Simulation summary

optB86b-vdW run on full-Heusler HfPd2Sn(1 1 0) surface, film 11.5 angstroms in thickness (remark: doubtful: it includes the strain energy of another functional's geometry) finished: surface energy per unit area = 1.57 J m⁻²
DFT-PBEsol run on intermetallic BaPtGa(0 0 1) surface in P2_13, film 3.4 angstroms in thickness finished: surface energy per unit area = 0.85 J m⁻²
hybrid DFT (HSE06) run on intermetallic Cs3Rb3Bi2(11-20) surface in P3m1, film 12.9 angstroms in thickness (remark: doubtful: it includes the strain energy of another functional's geometry) finished: surface energy per unit area = 0.18 J m⁻²
hybrid DFT (HSE06) run on MgVO3 in Cmcm, (010) surface, 5.1 Å film finished: surface energy per unit area = 0.81 J m⁻²
HISS run on Hf2Ti3Ge4 in P21/c, (010) surface, 3.4 Å film (remark: doubtful: it includes the strain energy of another functional's geometry) finished: surface energy per unit area = 2.25 J m⁻²
N12 run on Mg3Hf3Zr in P63/m, (0001) surface, 4.9 Å film (remark: doubtful: it includes the strain energy of another functional's geometry) finished: surface energy per unit area = 1.39 J m⁻²
DFT (r2SCAN) run on NaFeO6I(11-20) surface in P312, film 10.0 angstroms in thickness finished: surface energy per unit area = 1.14 J m⁻²
rVV10 run on CaZrP (calcium zirconium phosphide) in P4/nmm, (0 0 1)-oriented surface, film 7.7 angstroms in thickness (remark: doubtful: it includes the strain energy of another functional's geometry) finished: surface energy per unit area = 0.61 J m⁻²
DFT (LDA) run on intermetallic Sc5CuZn4(1 0 1) surface in P4/mmm, film 9.6 angstroms in thickness (remark: doubtful: it includes the strain energy of another functional's geometry) finished: surface energy per unit area = 1.76 J m⁻²
HISS run on Al6P5Sb(1 0 0) surface in C2, film 17.7 angstroms in thickness (remark: doubtful: it includes the strain energy of another functional's geometry) finished: surface energy per unit area = 1.04 J m⁻²
SG4 run on BaMgPtGe2 in I-4m2, (100) surface, 6.6 Å film (remark: doubtful: it includes the strain energy of another functional's geometry) finished: surface energy per unit area = 0.96 J m⁻²
MACE-MPA-0 (machine-learned potential) run on intermetallic Pt2Pd8Sn(0 0 1) surface in C2/m, film 17.8 angstroms in thickness finished: surface energy per unit area = 1.80 J m⁻²